[optB86b-vdW] ScGeTe3 (space group R-3): volume per atom = 30.6 Å³/atom
[derived from HSE06 and from r2SCAN's bands fitted to HSE06's (with spin-orbit coupling)] TaHS2 (space group P63/mmc), temperature: 300, bands: hse06, carriers: holes, doping: 19: calculated band gap including spin-orbit coupling = 2.62 eV
[r2SCAN meta-GGA] RbSbS2 (space group C2/c): crystal density = 3.41 g/cm³, energy above the lowest-energy combination of other phases = -29 meV per atom, cohesive energy = 3.16 eV atom⁻¹
[r2SCAN meta-GGA] Nb2Bi (space group P4/nmm): net magnetic moment μ = 0.00 μB per atom
[r2SCAN meta-GGA] LiSi2N3 (space group Cmc21) (remark: with a line 99% as strong at 850 cm⁻¹): strongest IR peak position (770–1250 cm⁻¹) = 813 cm⁻¹
[r2SCAN meta-GGA] alpha-gallium phosphate (remark: without LO-TO splitting): highest optical phonon frequency at Γ = 1187 cm⁻¹
[r2SCAN meta-GGA] Nd3Te4 (space group I4/mmm): formation energy from the elements = -1.70 eV atom⁻¹
[r2SCAN meta-GGA] BeSiS (space group Pnma): formation energy from the elements = -0.49 eV atom⁻¹
[r2SCAN+rVV10] AsPSe3 (space group R3m): net magnetic moment μ = 0.00 μB per atom
[r2SCAN meta-GGA] GaInSe3 (space group Cc): calculated electronic band gap = 1.32 eV
[DFT (PBEsol)] Hg3AuSrCs (space group P3m1): net magnetic moment μ = 0.00 μB per atom
[DD-r2SCANH with spin-orbit coupling] AgIF4 (space group I4/mcm): excess of the smallest direct bandgap over the fundamental bandgap at the DD-r2SCANH level = 0.00 eV